Compound & Symmetry & Method & Energy of formation [eV/atom] \\
\hline
Sc2MgFe & I4/mmm & r2SCAN meta-GGA & 0.10 \\
SiN2O7 & P-1 & r2SCAN+rVV10 & -1.04 \\
Li5Ba4B30 & P4/m & r2SCAN meta-GGA & -0.39 \\
TiNbCrMnNi & P4/nmm & r2SCAN meta-GGA & -0.13 \\
CsBePO3F2 & P213 & r2SCAN meta-GGA & -2.90 \\
CrAu7Bi & Amm2 & r2SCAN meta-GGA & -0.01 \\
Mg5SiP2 & C2/c & r2SCAN meta-GGA & -0.56 \\
Sb2SiS5 & I4mm & r2SCAN+rVV10 & -0.26 \\
SrMg5Ge3 & P63/m & r2SCAN meta-GGA & -0.37 \\
Ti3FeN & Pm-3m & r2SCAN meta-GGA & -0.84 \\
ScVN2 & P63/mmc & r2SCAN meta-GGA & -1.70 \\
Ba2Fe3PdAs4 & P42/mcm & r2SCAN meta-GGA & -0.72 \\
Pt2Au2IrO5 & Pmn21 & r2SCAN meta-GGA & -0.47 \\
YPd4Ga3 & R3 & r2SCAN meta-GGA & -0.73 \\
CuInZrTe4 & P4/nmm & r2SCAN+rVV10 & -0.36 \\
Ba3HfSe5 & P4/mbm & r2SCAN meta-GGA & -2.10 \\